{"compound": "non-crystalline Ga-Zn oxide of metal composition Ga:Zn = 1:5", "system": "Zn atom (bonded to 4 O; 2.49 Å from the defect) at an O vacancy holding two H (charge +2; as one H on metal and a hydroxyl; the missing O was bonded to 4 Zn; nearest metals Zn at 2.1 Å, Zn at 2.2 Å, Zn at 2.3 Å, Zn at 2.8 Å and Zn at 3.7 Å)", "method": "LAK on r2SCAN geometries", "remark": "such values missed their lab check; a learned potential made the glass", "quadrupole coupling C_Q of ⁶⁷Zn [MHz]": -15.5}
{"compound": "[SnF(H₂O)₃]⁺ dissolved in water", "system": "seesaw, S = 0", "method": "B3LYP-D4/C-PCM with 12 explicit outer waters", "mean bond length from Sn to F [Å]": 2.076, "mean bond length from Sn to water [Å]": 2.393, "number of hydrogen bonds donated to the outer waters": 6, "number of hydrogen bonds accepted from the outer waters": 1}
{"compound": "bare Ru(0001)", "system": "reaction [C5H14NSi]* + RuCpEt(CO)2 → Et* + [C5H14NSi]Ru(C5H5)(CO)2* (RuCpEt(CO)2 = dicarbonyl(cyclopentadienyl)(ethyl)ruthenium) at a full inhibitor layer of (dimethylamino)trimethylsilane (bound by SiMe3(NMe2) → SiC5H14N* + ½ H2; 1.9 per nm²), 1.57 nm² cell, gas at 10 Pa", "method": "transition-state theory on rev-vdW-DF2//r2SCAN+rVV10", "remark": "not checked against measurements; from a constrained structure, not a true saddle; the final products' energy is unknown; with estimated vibrations", "log10 of the net rate per site in s⁻¹, ignoring competing reactions (150 °C)": -37.3, "log10 of the net rate per site in s⁻¹, ignoring competing reactions (250 °C)": -30.8, "log10 of the net rate per site in s⁻¹, ignoring competing reactions (350 °C)": -26.3}
{"compound": "beta-Ga₂O₃", "system": "point defect F_O, threefold-coordinated O site with two octahedral Ga neighbors, +1 charge state, free-carrier scattering neglected, defect concentration 1 × 10²⁰ cm⁻³", "method": "HSE06 (partly with r2SCAN force constants) + T-matrix and Boltzmann transport", "remark": "the same calculation in r2SCAN missed its lab check on dopants that give free carriers; the defect's scattering is probably a little low; the longest shear waves are probably too slow", "mean phonon-defect scattering rate from the force-constant change alone (1 THz) [ns⁻¹]": 0.088}